Computed values

When Pt$_{2}$S$_{2}$Se$_{6}$SnZr (Pm) (1/1 superlattice) is calculated with r²SCAN+D3(BJ), the average distance d$_{avg}$ from Sn to the 6 nearest atoms is 2.639 Å and the average distance d$_{avg}$ from Zr to the 6 nearest atoms is 2.661 Å.